DFT results

We ran r2SCAN+SOC on p-type carriers in monoclinic Pd4TiZr2As4 (space group Pm) (remark: The undoped crystal's own electrons and holes change the coefficient by 10 μV/K or more up to 10²⁰ per cm³ at 300 K, up to 10²¹ at 600 K and up to 10²¹ at 900 K, and the second set's often at heavier doping and lower temperature too. Those values, of which some even have their sign reversed, hang on the overlap, and on giving electrons and holes the same relaxation time. r2SCAN can close a real gap. HSE06 gives these bands no gap) and found that its thermopower at 900 K for a doping level of 1e+18 cm⁻³ is 6 uV/K, its thermopower at 900 K for a doping level of 1e+19 cm⁻³ is 6 uV/K, its thermopower at 900 K for a doping level of 1e+20 cm⁻³ is 9 uV/K and its thermopower at 900 K for a doping level of 1e+21 cm⁻³ is 31 uV/K.
We ran r²SCAN on tetragonal AgYSe2 (space group P-421m) and found that its max. longitudinal piezo coefficient e is 0.15 C m⁻², its maximum longitudinal piezoelectric strain constant is 1.7 pC/N, its maximum shear piezoelectric response d_shear is 10.6 pC/N, its magnitude of the hydrostatic piezoelectric coefficient dh is 0.0 pC/N, its maximum longitudinal piezoelectric voltage coefficient is 11.3 mV m/N and its maximum k_t² is 0.2 %.